Calculated properties

## adsorbate-free cubic-phase TaN(100) with structural distortion, O atom (bonded to C, and to Ta of the surface) of intact adsorbed acetic acid, coverage 0.65 per nm²
PBEsol ΔSCF on r2SCAN+rVV10 geometries results
remark: not checked against measurements; the thin slab distorts; the surface is metastable, as it has a lower form; the slab is probably too thin, so it may be 0.4 eV off; at best metastable, as a reacted form is lower
O 1s CLS vs. C-bonded O in gas-phase AcOH (WF of the adsorbate-free surface added): -2.92 eV

## reaction Mo((CH3)3CN)2(N(CH3)2)2* → Mo((CH3)3CN)2(N(CH3)2)* + N(CH3)2* on Mo(110) precovered with 9.1 O per nm², 1.75 nm² cell
rev-vdW-DF2 results
remark: this method missed its lab check on clean surfaces' barriers; the layer rearranges into a higher form than its reference, and a lower one may exist; the saddle has no imaginary mode on a rigid slab
Ea from the adsorbed reactant: 0.28 eV

## the reaction CH3Br* → CH3* + Br* on Al-terminated Al3Ti(110)
harmonic transition-state theory on r2SCAN+rVV10//rev-vdW-DF2 results
remark: the same calculation in rev-vdW-DF2 missed its lab check on barriers
log10(k1/s⁻¹), forward step, T = 200 °C: 5.4
log10(k1/s⁻¹), forward step, T = 300 °C: 6.7
log10(k1/s⁻¹), forward step, T = 400 °C: 7.5
log10 kb (s⁻¹ per site, unit coverages) at 300 °C: -6.7
log10 of the reactive sticking probability at 300 °C: -5.0

## HfCl4 on the bare (110) surface of rutile SnO2, coverage 0.78 per nm², intact
r2SCAN+rVV10 results
remark: partly dissociated, with a bond stretched by over 18%; at best metastable, as a reacted form is lower in r2SCAN+rVV10
E_def(surface): 1.96 eV
adsorbate contribution to the deformation energy: 4.00 eV
interaction energy of the deformed adsorbate and surface: -9.23 eV
dispersion component of the adsorption energy from the nonlocal correlation functional: -0.65 eV
ΔE_ZPE on adsorption: 0.03 eV
highest harmonic wavenumber of the adsorbate: 366 1/cm

## bare Si0.75Ge0.25(001)-2×1 surface, epitaxially strained to silicon (−1.0%), reaction PH3(g) → PH2* + H* (dissociative adsorption) at the two atoms of one dimer (bare Ge and bare Ge), 2.36 nm² cell
transition-state theory on r2SCAN+rVV10 results
remark: this method missed its lab check on barriers; one random arrangement of the alloy
log10(rate/s⁻¹) per free site from the gas at 1 Torr, 400 °C: 3.4
log10(rate/s⁻¹) per free site from the gas at 1 Torr, 600 °C: 3.2
log10(rate/s⁻¹) per free site from the gas at 1 Torr, 800 °C: 3.1
log10(rate/s⁻¹) per free site from the gas at 1 Torr, 1000 °C: 3.1

## N_O in amorphous In-Ga-Zn-O (In:Ga:Zn = 1:1:4), mean over sites
HISS results
remark: a learned potential made the glass; not checked against measurements, and a related check on crystals missed
(+/-) defect level below the bottom of the conduction band: 1.19 eV
(+/-) defect level above the top of the valence band: 2.07 eV

## an intermediate of the gas-phase ligand exchange AlF3 + AlI3 → AlF2I + AlFI2, singlet, with both the old and the new bonds
ωB97M-V//ωB97X-D3(BJ) results
remark: not checked against measurements
enthalpy relative to the separated reactants at 298 K: -152.7 kJ mol⁻¹

## O_3≡Si• defect near the interface of SiO2 on the polar faces of 4H-SiC, 4.6 Å into the amorphous SiO2 from interface 1, the Si face, (0001), of 4H-SiC against SiO2, total charge 0, reaction: Si-Cl + H2O → Si-OH + HCl
RPBE + transition-state theory with a kT/h prefactor results
remark: one path at one site in one model; an end point may not be fully relaxed; a higher saddle may be missing; the path dips below its end; the products have a lower arrangement; not checked against measurements
zero-point-corrected log10 of the reverse reaction rate in s⁻¹ at 125 °C: -1.2
zero-point-corrected log10 of the reverse reaction rate in s⁻¹ at 400 °C: 4.8

## non-crystalline In2O3, In atom (bonded to 5 O; 3.44 Å from the defect) at interstitial H (charge +1; as a hydroxyl; nearest metals In at 2.5 Å, In at 2.6 Å, In at 2.9 Å, In at 3.1 Å and In at 3.3 Å)
HSE06 on r2SCAN geometries results
remark: such values missed their lab check, which had only other elements; a learned potential made the glass; the structure isn't a minimum in HSE06
¹¹⁵In nuclear quadrupole coupling constant (C_Q): 169 MHz

## phosphosilicate glass (PSG) with P:Si = 1:8 (Si32P4O74 model), reaction Si-O + HBr → Si-Br + H-O of one molecule with one Si-O bond, at one 1.61 Å bond picked as typical, with the attacked Si bonded to 4 O, and the leaving O to 2 Si at an angle of 162° to the bond
PBE0-D3(BJ) on r2SCAN+rVV10 geometries results
remark: the same calculation in r2SCAN+rVV10 missed its lab check on reaction energies; the glass is a bond-switching model; the attacked bond doesn't fully break
ΔrE relative to the infinitely separated molecule and glass, negative if exoergic: 1.33 eV

## nitrogen substituting for oxygen in amorphous InGaZnO4 generated with a cooling rate of 270 K/ps, at an O site originally bonded to Ga at 1.84 Å, Zn at 2.05 Å, In at 2.14 Å, Zn at 2.18 Å
HSE06 results
remark: a learned potential made the glass; not checked against measurements, and a related check on crystals missed; the RPA puts such levels lower in energy; one site in one model
(+/-) defect level below the bottom of the conduction band: 1.25 eV

## monoclinic (P21/c) ZrO2 with Ni on 6.25% of the cation sites and compensating vacancies on 3.12% of the O sites, stress-free, one quasi-random Zr30Ni2O62 cell
LDA results
remark: not checked against measurements
pseudocubic short-axis length: 5.091 Å
middle pseudocubic lattice parameter: 5.150 Å
longest pseudocubic lattice parameter: 5.248 Å

## gaseous WClBr, name: bromochlorotungsten
PBE0-D3(BJ)//ωB97X-D3(BJ) results
remark: not checked against measurements; a ground state's spin is unsure
first vertical ionization energy: 8.18 eV
adiabatic ionization potential: 7.94 eV
vertical electron affinity: 1.62 eV

## α-quartz SiO2 [P3_221], Cu interstitial defect
r2SCAN with HSE06 band edges results
remark: a lower state may be missing
maximum stable charge state: 2 e
lowest stable charge state q: -1 e

## gas-phase dissociative ionization e⁻ + SnMe(OH)2 → Sn(OH)2⁺ + CH3 + 2 e⁻
CCSD(T)//ωB97X-D3(BJ) results
remark: not checked against measurements
0 K thermochemical threshold energy: 10.30 eV

## substitutional I on one Al site 5.8 Å below the Al-terminated RuAl(100) surface
r2SCAN+rVV10 on rescaled rev-vdW-DF2 geometries results
remark: the same calculation in rev-vdW-DF2 missed its lab check on pure metals
E_f(I_Al) vs. HI(g) − 0.5 H2(g) and solid Al: 3.24 eV